Calculated properties

Formula & System & Method & Remark & Ga 2p BE shift vs. mean Ga BE of the defect-free film [eV] \\
\hline
non-crystalline InGaZnO$_4$ formed by cooling at 3 kelvin per picosecond & Ga atom (neighbours O at 1.81, 1.83, 1.87 and 1.88 Å; nearest metal Zn at 3.01 Å), pristine, quenched model 1 & r2SCAN ΔSCF & not checked against measurements; a learned potential made the glass & -0.29 \\
amorphous Ga2O3 & Ga atom (with a share of the trapped electrons; neighbours O at 1.87, 1.87 and 1.88 Å; nearest metal Ga at 2.36 Å; 4.85 Å from the defect) at an O vacancy holding one H (charge -1; as H on metal; the missing O was bonded to 3 Ga; nearest metals Ga at 1.6 Å, Ga at 1.9 Å, Ga at 2.4 Å, Ga at 3.2 Å and Ga at 3.5 Å) & LAK ΔSCF on r2SCAN geometries & not checked against measurements; a learned potential made the glass; metals trap two of the electrons, and in HSE06 such forms are almost never as stable as charge +1; without the cell's charged background, about 0.2 eV higher per unit of positive charge & -0.67 \\